{"compound": "boron phosphide", "space_group": "P-6m2, #187", "method": "DFT-r2SCAN", "E_f [eV per atom]": 0.98, "experiment": "BP (phase not stated): formation enthalpy = -27.6 kcal/mol (298 K, crystalline, fluorine bomb calorimetry)"}
{"compound": "MoCrSb4", "space_group": "P2/m, #10", "method": "PET-OMat-S (machine-learned potential)", "volume [Å³ per atom]": 23.4}
{"compound": "KLaMg2O4", "space_group": "P4/mmm", "system": "-1.5% biaxial strain in the (001) plane", "method": "PET-OMat-S (machine-learned potential)", "energy relative to the unstrained structure [meV/atom]": 6.512, "average in-plane stress (tensile positive) [GPa]": -4.807}
{"compound": "ScPb2SbO6", "space_group": "P4/mmm", "system": "+2.4% biaxial strain in the (100) plane", "method": "DFT-HSE06", "calculated minimum direct band gap [eV]": 3.256}
{"compound": "molybdenum diselenide", "system": "ultrathin sheet, +2% in-plane uniaxial strain perpendicular to the shortest lattice vector", "method": "DFT-PBE", "electron affinity [eV]": 4.00}
{"compound": "ZrNbO4", "space_group": "P4/mmm, #123", "system": "+2.25% shear, axes [110] and [001]", "method": "MACE-MPA-0 (machine-learned potential)", "energy relative to the unstrained structure [meV/atom]": 0.685, "shear stress σ_s [GPa]": 0.876}
{"compound": "MnCrGa2", "space_group": "Fm-3m, #225", "method": "DFT-PBEsol", "magnetic moment [μ_B/atom]": 1.05}
{"compound": "Cu2ZnSnO4", "space_group": "P-3m1", "system": "-2.4% biaxial strain in the (0001) plane", "method": "MACE-MPA-0 (machine-learned potential)", "energy relative to the unstrained structure [meV/atom]": 7.870, "average in-plane stress (tensile positive) [GPa]": -3.859}
{"compound": "Ru2VN3", "space_group": "P-6, #174", "method": "DFT-PBEsol", "near-Fermi-level density of states (DOS, window half-width ≈ 0.2 eV) [states/eV per atom]": 0.889}
{"compound": "FeSnVO6", "space_group": "P4_2nm, #102", "method": "PBE+U", "highest spin moment of any atom [μ_B]": 4.300}
{"compound": "YSc2AlN4", "space_group": "Cm, #8", "method": "DFT-PBEsol", "remark": "doubtful: the gap is so narrow that the bands may be inverted", "conduction-band effective mass [m0]": 0.25}
{"compound": "ZrTi3O8", "space_group": "C222", "method": "GFN1-xTB (tight binding)", "volume [Å³ per atom]": 10.8}
{"compound": "ordered ZrW0.5Mo0.5N2", "space_group": "Cm, #8", "method": "DFT (LDA)", "remark": "doubtful: it includes the strain energy of another functional's geometry", "E_f [eV per atom]": -1.26}
{"compound": "Mg3ZnCd2S3Se3", "space_group": "Cm, #8", "system": "+3% [010] uniaxial strain", "method": "DFT-r2SCAN", "calculated energy band gap [eV]": 2.14}
{"compound": "CuGaI4", "space_group": "I-4, #82", "system": "+2.25% biaxial (001) strain at constant perpendicular cell length", "method": "DFT (LDA)", "remark": "doubtful", "conduction-band effective mass [m0]": 0.41}
{"compound": "MnFe2Ge", "space_group": "R-3m", "system": "+3% biaxial strain in the (0001) plane", "method": "DFT-PBE", "remark": "doubtful", "volume [Å³ per atom]": 12.1}
{"compound": "ordered Ba0.5Sr0.5Hf0.5Ti0.5O3", "space_group": "F-43m, #216", "method": "DFT-PBE", "volume [Å³ per atom]": 13.6}
{"compound": "Lu2Bi2AsCl", "space_group": "P3m1", "method": "r2SCAN+D3(BJ)", "E_f [eV per atom]": -0.75}
{"compound": "RuCo3Si8", "space_group": "R-3m, #166", "method": "SevenNet-0 (machine-learned potential)", "G_H [GPa]": 13.00, "E_VRH [GPa]": 37.98, "C11 [GPa]": 172.5, "C12 [GPa]": 144.8, "C13 [GPa]": 156.2, "C33 [GPa]": 221.7}
{"compound": "Sn3PbSeS3", "space_group": "Imma, #74", "method": "SevenNet-l3i5 (machine-learned potential)", "G_H [GPa]": 22.43, "E_VRH [GPa]": 58.96, "ω_max(Γ) of the simulation cell [cm-1]": 216.9, "energy relative to the ordered P4/mmm structure [meV/atom]": -2.661, "ν_VRH": 0.314, "longitudinal wave velocity of the polycrystalline aggregate [km/s]": 3.760}
{"compound": "Bi2ScAlO6", "space_group": "P4/mmm, #123", "system": "at 6 gigapascals", "method": "DFT-PBE", "cell length a [Å]": 3.922, "c [Å]": 7.699, "ρ [g/cm³]": 8.215, "mean nearest-neighbour distance [Å]": 2.060, "minimum first-shell distance around Bi [Å]": 2.702, "first-shell Bi bond distance (max.) [Å]": 2.795}
{"compound": "TiNbAlC", "space_group": "P-6m2, #187", "method": "DFT-PBEsol", "volume [Å³ per atom]": 13.9}
{"compound": "RuNi2Ga", "space_group": "Fm-3m, #225", "method": "PET-OMat-S (machine-learned potential)", "volume [Å³ per atom]": 12.5}
{"compound": "ZnMnF4", "space_group": "P4/mmm", "method": "PBEsol+U", "highest spin moment of any atom [μ_B]": 4.718}